Formula & System & Theory & Remark & Result \\
\hline
T-phase (P42/nmc) HfO₂ (001) film with 6 layers of metal ions and vacuum on both sides & indices referred to a 3.6 × 3.6 × 5.2 Å cell, 1 O adsorbed as peroxide per 25 Å² surface cell on each side & one-shot HSE06 on r2SCAN+rVV10 orbitals and geometries & this method missed its lab check; it may have no barrier to the lower form; only metastable; the k-mesh can miss a band edge & IE from the bulk valence band edge (higher-E_vac face) 9.01 eV; ionization energy from the bulk VBM at the surface with the lower vacuum level 8.90 eV \\
gas-phase dissociative electron attachment e⁻ + WCp(CO)(NO) → WCp(NO)⁻ + CO & - & ωB97M-V//ωB97X-D3(BJ) & not checked against measurements; far from the other functionals; a ground state's spin is unsure & 0 K thermochemical limit for the reaction 0.87 eV \\